Crystal & Symmetry & Theory & Result \\
\hline
BaSrSi & #62 & PBEsol & Hill-averaged shear modulus G$_{H}$ 16.65 GPa; modulus of elasticity (Hill average) 42.05 GPa; Voigt-Reuss-Hill Poisson ratio ν$_{VRH}$ 0.262; polycrystalline longitudinal sound velocity 3.565 km/s; speed of sound (shear waves, polycrystal) 2.023 km/s; Debye temperature derived from elastic moduli 205.9 K \\
CoNiCu & #129 & EAM (force field) & Hill-averaged shear modulus G$_{H}$ 66.98 GPa; modulus of elasticity (Hill average) 174.4 GPa; C$_{11}$ 264.4 GPa; C$_{12}$ 59.37 GPa; C$_{13}$ 121.9 GPa; C$_{33}$ 187.3 GPa \\
Sc2V3O8 & C2/m & MACE-MPA-0 (machine-learned potential) & Hill-averaged shear modulus G$_{H}$ 49.09 GPa; modulus of elasticity (Hill average) 134.1 GPa; Voigt-Reuss-Hill Poisson ratio ν$_{VRH}$ 0.365; polycrystalline longitudinal sound velocity 7.465 km/s; speed of sound (shear waves, polycrystal) 3.438 km/s; Debye temperature derived from elastic moduli 512.3 K \\
Cs5AuAs2 & R-3m & HSE06 & Hill-averaged shear modulus G$_{H}$ 5.91 GPa; modulus of elasticity (Hill average) 15.76 GPa; C$_{11}$ 26.62 GPa; C$_{12}$ 13.87 GPa; C$_{13}$ 5.73 GPa; C$_{33}$ 37.62 GPa \\
Ca$_{3}$LaNi$_{8}$ & #160 & SevenNet-0 (machine-learned potential) & Hill-averaged shear modulus G$_{H}$ 30.14 GPa; modulus of elasticity (Hill average) 81.95 GPa; C$_{11}$ 143.1 GPa; C$_{12}$ 77.93 GPa; C$_{13}$ 71.48 GPa; C$_{33}$ 146.4 GPa \\
ScFe4As2 & P42/mnm & PET-OMat-S (machine-learned potential) & Hill-averaged shear modulus G$_{H}$ 68.85 GPa; modulus of elasticity (Hill average) 170.8 GPa; C$_{11}$ 157.4 GPa; C$_{12}$ 75.84 GPa; C$_{13}$ 78.21 GPa; C$_{33}$ 220.6 GPa \\
Y$_{5}$ScCu$_{4}$ & #123 & PET-OMat-S (machine-learned potential) & Hill-averaged shear modulus G$_{H}$ 29.15 GPa; modulus of elasticity (Hill average) 75.15 GPa; C$_{11}$ 99.39 GPa; C$_{12}$ 41.94 GPa; C$_{13}$ 44.48 GPa; C$_{33}$ 76.85 GPa \\
SrMg$_{2}$O$_{3}$ & #71 & rigid-ion Morse (force field) & Hill-averaged shear modulus G$_{H}$ 54.15 GPa; modulus of elasticity (Hill average) 139.7 GPa; Voigt-Reuss-Hill Poisson ratio ν$_{VRH}$ 0.290; polycrystalline longitudinal sound velocity 6.689 km/s; speed of sound (shear waves, polycrystal) 3.636 km/s; Debye temperature derived from elastic moduli 521.1 K \\
Cu$_{2}$ZnGeTe$_{3}$Se & #8 & PET-MAD-S 1.6 (machine-learned potential) & Hill-averaged shear modulus G$_{H}$ 25.13 GPa; modulus of elasticity (Hill average) 65.32 GPa; largest normal-mode wavenumber at the simulation cell's Brillouin-zone center 229.4 cm^-1; enthalpy of mixing ΔH$_{mix}$ from the I$\bar{4}$2m end members Cu$_{2}$ZnGeTe$_{4}$ and Cu$_{2}$ZnGeSe$_{4}$ 8.581 meV atom⁻¹; Voigt-Reuss-Hill Poisson ratio ν$_{VRH}$ 0.299; polycrystalline longitudinal sound velocity 3.876 km/s \\
Y$_{6}$GaSb$_{2}$ & #189 & PET-OMat-S (machine-learned potential) & Hill-averaged shear modulus G$_{H}$ 31.49 GPa; modulus of elasticity (Hill average) 80.22 GPa; C$_{11}$ 96.12 GPa; C$_{12}$ 44.45 GPa; C$_{13}$ 41.52 GPa; C$_{33}$ 85.56 GPa \\
HfVSn$_{2}$O$_{8}$ & #71 & HSE06 & Hill-averaged shear modulus G$_{H}$ 107.0 GPa; modulus of elasticity (Hill average) 277.1 GPa; maximum site-projected spin moment 0.883 Bohr magnetons; enthalpy of mixing ΔH$_{mix}$ from the Cmmm end members VSnO$_{4}$ and HfSnO$_{4}$ 25.41 meV atom⁻¹; Voigt-Reuss-Hill Poisson ratio ν$_{VRH}$ 0.295; polycrystalline longitudinal sound velocity 7.202 km/s \\
La$_{3}$Pt$_{2}$NiZnSn$_{2}$ & #38 & MACE-MPA-0 (machine-learned potential) & Hill-averaged shear modulus G$_{H}$ 33.27 GPa; modulus of elasticity (Hill average) 87.55 GPa; Voigt-Reuss-Hill Poisson ratio ν$_{VRH}$ 0.316; polycrystalline longitudinal sound velocity 3.634 km/s; speed of sound (shear waves, polycrystal) 1.885 km/s; Debye temperature derived from elastic moduli 220.8 K \\